Calculations on the Mg(C)–N(C) complex in cubic carbon (Fd-3m, #227) (charge 0, spin 1/2, about Cs symmetry, nucleus: C with 3 C at 1.48 to 1.49 Å and 1 Mg at 1.84 Å, 3.0 Å from the atom with the most spin, mean of 2 alike) with PBEsol on HSE06 geometries (remark: not a gapped ground state in this method) yield an isotropic ¹³C hyperfine coupling a of 14.3 MHz, an axial ¹³C hyperfine coupling b (A∥ = a + 2b) of 13.9 MHz and a net spin on the atom (in its Voronoi cell) of 0.115 electrons.
With DD-PBE0 on HSE06 geometries, we obtain for the Ga(Si)–F(i) complex in 4H-silicon carbide (4H polytype, charge -1, spin 1/2, on the hexagonal site of Si, about C1 symmetry, nucleus: C with 4 Si at 1.88 to 1.89 Å, 2.81 Å from the atom with the most spin) (remark: this charge is never the stable one) an isotropic ¹³C hyperfine coupling a of 20.7 MHz, an axial ¹³C hyperfine coupling b (A∥ = a + 2b) of 5.77 MHz and a net spin on the atom (in its Voronoi cell) of 0.054 electrons.